{"formula": "theta-alumina", "case": "interstitial H paired with a Ga atom occupying an Al lattice site, charge 0, spin 1/2, on the Al site with 4 O at a mean 1.77 Å, about C1 symmetry, nucleus: O with 1 Ga at 1.83 Å and 2 Al at 1.83 to 1.86 Å, 2.24 Å from the atom with the most spin", "xc": "HSE06 hybrid DFT", "remark": "this charge is never the stable one", "smallest-magnitude principal value of the ¹⁷O hyperfine tensor [MHz]": -41.2, "oxygen-17 hyperfine interaction tensor eigenvalue with the middle absolute value [MHz]": -41.5, "¹⁷O A-tensor eigenvalue of largest magnitude [MHz]": -67.8, "core-polarization contribution to the ¹⁷O isotropic hyperfine coupling constant [MHz]": 6.31}
{"formula": "B1 magnesium oxide", "case": "Ti atom occupying a Mg lattice site paired with a Ga atom occupying a Mg lattice site, charge -1, spin 1, about C2v symmetry, nucleus: O with 5 Mg at 2.05 to 2.15 Å and 1 Ga at 2.18 Å, 4.56 Å from the atom with the most spin, mean of 2 alike", "xc": "HSE06 hybrid DFT", "smallest-magnitude principal value of the ¹⁷O hyperfine tensor [MHz]": 5.56, "oxygen-17 hyperfine interaction tensor eigenvalue with the middle absolute value [MHz]": 5.60, "¹⁷O A-tensor eigenvalue of largest magnitude [MHz]": 7.24, "core-polarization contribution to the ¹⁷O isotropic hyperfine coupling constant [MHz]": -0.43}
{"formula": "α-quartz SiO2", "sg": "P3221", "case": "Zr on Si's site next to interstitial Cu, charge +2, spin 1/2, about C1 symmetry, nucleus: O with 1 Si at 1.66 Å, 1 Cu at 1.88 Å and 1 Zr at 2.06 Å, 1.88 Å from the atom with the most spin", "xc": "HSE06 hybrid DFT", "smallest-magnitude principal value of the ¹⁷O hyperfine tensor [MHz]": -17.7, "oxygen-17 hyperfine interaction tensor eigenvalue with the middle absolute value [MHz]": -17.9, "¹⁷O A-tensor eigenvalue of largest magnitude [MHz]": -56.1, "core-polarization contribution to the ¹⁷O isotropic hyperfine coupling constant [MHz]": 9.43}
{"formula": "hexagonal lanthanum oxide", "case": "Zn atom occupying a La lattice site, charge +1, spin 1, about Cs symmetry, nucleus: O with 5 La at 2.70 to 2.78 Å and 4 O at 2.95 to 3.11 Å, with the most spin, mean of 2 alike", "xc": "HSE06 hybrid DFT", "remark": "a lower, rearranged state exists", "smallest-magnitude principal value of the ¹⁷O hyperfine tensor [MHz]": 42.7, "oxygen-17 hyperfine interaction tensor eigenvalue with the middle absolute value [MHz]": 43.1, "¹⁷O A-tensor eigenvalue of largest magnitude [MHz]": -145, "core-polarization contribution to the ¹⁷O isotropic hyperfine coupling constant [MHz]": 54.0}
{"formula": "bixbyite In2O3", "sg": "Ia-3", "case": "Al on In's site next to N on O's site, charge 0, spin 1/2, on the In site with 6 O at a mean 2.18 Å, about C1 symmetry, nucleus: O with 4 In at 2.16 to 2.21 Å, 2.86 Å from the atom with the most spin", "xc": "HSE06 hybrid DFT", "smallest-magnitude principal value of the ¹⁷O hyperfine tensor [MHz]": -3.93, "oxygen-17 hyperfine interaction tensor eigenvalue with the middle absolute value [MHz]": -4.27, "¹⁷O A-tensor eigenvalue of largest magnitude [MHz]": -21.4, "core-polarization contribution to the ¹⁷O isotropic hyperfine coupling constant [MHz]": 4.61}
{"formula": "monoclinic hafnium oxide", "sg": "P2_1/c, #14", "case": "W atom occupying a Hf lattice site paired with a La atom occupying a Hf lattice site, charge -2, spin 3/2, about C1 symmetry, nucleus: O with 3 Hf at 2.03 to 2.13 Å, 2.86 Å from the atom with the most spin", "xc": "HSE06 hybrid DFT", "smallest-magnitude principal value of the ¹⁷O hyperfine tensor [MHz]": -6.04, "oxygen-17 hyperfine interaction tensor eigenvalue with the middle absolute value [MHz]": -6.21, "¹⁷O A-tensor eigenvalue of largest magnitude [MHz]": -10.1, "core-polarization contribution to the ¹⁷O isotropic hyperfine coupling constant [MHz]": 0.78}
{"formula": "HZO", "sg": "Pc, #7", "case": "vacancy on the O sublattice paired with a La atom occupying a Hf lattice site, polar orthorhombic phase, Hf and Zr in alternate (001) planes, charge +2, spin 1/2, on the O site with 2 Hf and 1 Zr at a mean 2.11 Å, about C1 symmetry, nucleus: O with 1 Hf at 2.01 Å, 1 Zr at 2.15 Å and 1 La at 2.46 Å, 2.33 Å from the atom with the most spin", "xc": "HSE06 hybrid DFT", "remark": "the defect's images may have set the spin's place", "smallest-magnitude principal value of the ¹⁷O hyperfine tensor [MHz]": 8.65, "oxygen-17 hyperfine interaction tensor eigenvalue with the middle absolute value [MHz]": 9.62, "¹⁷O A-tensor eigenvalue of largest magnitude [MHz]": -141, "core-polarization contribution to the ¹⁷O isotropic hyperfine coupling constant [MHz]": 43.0}
{"formula": "wurtzite ZnO", "sg": "P63mc", "case": "Pt on Zn's site, charge -1, spin 1/2, about Cs symmetry, nucleus: O with 3 Zn at 1.95 Å and 1 Pt at 2.29 Å, 2.29 Å from the atom with the most spin", "xc": "HSE06 hybrid DFT", "smallest-magnitude principal value of the ¹⁷O hyperfine tensor [MHz]": -86.4, "oxygen-17 hyperfine interaction tensor eigenvalue with the middle absolute value [MHz]": -86.6, "¹⁷O A-tensor eigenvalue of largest magnitude [MHz]": -152, "core-polarization contribution to the ¹⁷O isotropic hyperfine coupling constant [MHz]": 17.3}
{"formula": "monoclinic zirconia", "case": "Ag atom occupying a Zr lattice site, charge 0, spin 1/2, about C1 symmetry, nucleus: O with 3 Zr at 2.08 to 2.18 Å, 2.7 Å from the atom with the most spin", "xc": "HSE06 hybrid DFT", "remark": "a lower, rearranged state exists", "smallest-magnitude principal value of the ¹⁷O hyperfine tensor [MHz]": -0.03, "oxygen-17 hyperfine interaction tensor eigenvalue with the middle absolute value [MHz]": 0.28, "¹⁷O A-tensor eigenvalue of largest magnitude [MHz]": -12.6, "core-polarization contribution to the ¹⁷O isotropic hyperfine coupling constant [MHz]": 3.38}
{"formula": "rutile GeO2", "sg": "P42/mnm", "case": "Si on Ge's site next to a vacancy of Ge, charge -2, spin 1, about C1 symmetry, nucleus: O with 1 Si at 1.80 Å and 1 Ge at 1.93 Å, 4.16 Å from the atom with the most spin", "xc": "HSE06 hybrid DFT", "smallest-magnitude principal value of the ¹⁷O hyperfine tensor [MHz]": 35.3, "oxygen-17 hyperfine interaction tensor eigenvalue with the middle absolute value [MHz]": 37.0, "¹⁷O A-tensor eigenvalue of largest magnitude [MHz]": -160, "core-polarization contribution to the ¹⁷O isotropic hyperfine coupling constant [MHz]": 55.2}
{"formula": "zircon-type hafnium silicate", "case": "Fe atom occupying a Hf lattice site, charge -1, spin 5/2, about D2d symmetry, nucleus: O with 1 Si at 1.62 Å, 1 Fe at 2.07 Å and 1 Hf at 2.23 Å, 2.07 Å from the atom with the most spin, mean of 4 alike", "xc": "HSE06 hybrid DFT", "smallest-magnitude principal value of the ¹⁷O hyperfine tensor [MHz]": -11.4, "oxygen-17 hyperfine interaction tensor eigenvalue with the middle absolute value [MHz]": -12.8, "¹⁷O A-tensor eigenvalue of largest magnitude [MHz]": -18.8, "core-polarization contribution to the ¹⁷O isotropic hyperfine coupling constant [MHz]": 1.84}
{"formula": "rutile titanium dioxide", "sg": "P4_2/mnm, #136", "case": "Ir atom occupying a Ti lattice site, charge +3, spin 1, about D2h symmetry, nucleus: O with 3 Ti at 1.94 to 2.00 Å, 4.56 Å from the atom with the most spin, mean of 8 alike", "xc": "HSE06 hybrid DFT", "remark": "the ground state is unsure", "smallest-magnitude principal value of the ¹⁷O hyperfine tensor [MHz]": 0.16, "oxygen-17 hyperfine interaction tensor eigenvalue with the middle absolute value [MHz]": 0.28, "¹⁷O A-tensor eigenvalue of largest magnitude [MHz]": -1.35, "core-polarization contribution to the ¹⁷O isotropic hyperfine coupling constant [MHz]": 0.38}
{"formula": "cubic yttrium oxide", "case": "Fe atom occupying an Y lattice site, charge 0, spin 5/2, on the Y site with 6 O at a mean 2.28 Å, about S6 symmetry, nucleus: O with 1 Fe at 2.13 Å and 3 Y at 2.27 to 2.32 Å, 2.13 Å from the atom with the most spin, mean of 6 alike", "xc": "HSE06 hybrid DFT", "smallest-magnitude principal value of the ¹⁷O hyperfine tensor [MHz]": -6.83, "oxygen-17 hyperfine interaction tensor eigenvalue with the middle absolute value [MHz]": -7.05, "¹⁷O A-tensor eigenvalue of largest magnitude [MHz]": -14.1, "core-polarization contribution to the ¹⁷O isotropic hyperfine coupling constant [MHz]": 2.82}
{"formula": "monoclinic gallium oxide", "case": "vacancy on the Ga sublattice paired with a Hf atom occupying a Ga lattice site, charge -1, spin 1/2, on the Ga site with 4 O at a mean 1.84 Å and the Ga site with 4 O at a mean 1.84 Å, about Cs symmetry, nucleus: O with 2 Ga at 1.98 to 1.99 Å, with the most spin", "xc": "HSE06 hybrid DFT", "remark": "this charge is never the stable one", "smallest-magnitude principal value of the ¹⁷O hyperfine tensor [MHz]": 88.2, "oxygen-17 hyperfine interaction tensor eigenvalue with the middle absolute value [MHz]": 90.8, "¹⁷O A-tensor eigenvalue of largest magnitude [MHz]": -316, "core-polarization contribution to the ¹⁷O isotropic hyperfine coupling constant [MHz]": 116}
{"formula": "tetragonal strontium titanate", "case": "Mn atom occupying a Ti lattice site, charge -1, spin 2, about C1 symmetry, nucleus: O with 1 Ti at 1.88 Å, 1 Mn at 1.98 Å and 4 Sr at 2.67 to 2.83 Å, 1.98 Å from the atom with the most spin", "xc": "HSE06 hybrid DFT", "remark": "some of the distortion may be the host's own", "smallest-magnitude principal value of the ¹⁷O hyperfine tensor [MHz]": -1.47, "oxygen-17 hyperfine interaction tensor eigenvalue with the middle absolute value [MHz]": -2.64, "¹⁷O A-tensor eigenvalue of largest magnitude [MHz]": -3.23, "core-polarization contribution to the ¹⁷O isotropic hyperfine coupling constant [MHz]": 0.13}
{"formula": "zinc-blende gallium phosphide", "case": "O atom occupying a P lattice site paired with a Cd atom occupying a Ga lattice site, charge -1, spin 1/2, about C3v symmetry, nucleus: O with 3 Ga at 2.05 Å and 1 Cd at 2.43 Å, part of the defect, 2.05 Å from the atom with the most spin", "xc": "HSE06 hybrid DFT", "remark": "this charge is never the stable one; probably depends on the cell's size", "smallest-magnitude principal value of the ¹⁷O hyperfine tensor [MHz]": -412, "oxygen-17 hyperfine interaction tensor eigenvalue with the middle absolute value [MHz]": -412, "¹⁷O A-tensor eigenvalue of largest magnitude [MHz]": -417, "core-polarization contribution to the ¹⁷O isotropic hyperfine coupling constant [MHz]": -13.7}
{"formula": "4H-silicon carbide", "case": "O atom occupying a C lattice site paired with a C-on-Si antisite defect, 4H polytype, charge +1, spin 1/2, on the hexagonal site of C and the quasi-cubic site of Si, about Cs symmetry, nucleus: O with 3 Si at 1.83 Å, part of the defect, 2.79 Å from the atom with the most spin", "xc": "HSE06 hybrid DFT", "smallest-magnitude principal value of the ¹⁷O hyperfine tensor [MHz]": -31.0, "oxygen-17 hyperfine interaction tensor eigenvalue with the middle absolute value [MHz]": -31.1, "¹⁷O A-tensor eigenvalue of largest magnitude [MHz]": -35.2, "core-polarization contribution to the ¹⁷O isotropic hyperfine coupling constant [MHz]": 0.33}
{"formula": "cassiterite (tin dioxide)", "case": "Sb atom occupying a Sn lattice site paired with a N atom occupying an O lattice site, charge +1, spin 1/2, about Cs symmetry, nucleus: O with 1 Sb at 2.00 Å and 2 Sn at 2.12 Å, 2.85 Å from the atom with the most spin, mean of 2 alike", "xc": "HSE06 hybrid DFT", "smallest-magnitude principal value of the ¹⁷O hyperfine tensor [MHz]": 0.00, "oxygen-17 hyperfine interaction tensor eigenvalue with the middle absolute value [MHz]": 0.51, "¹⁷O A-tensor eigenvalue of largest magnitude [MHz]": -9.83, "core-polarization contribution to the ¹⁷O isotropic hyperfine coupling constant [MHz]": 2.30}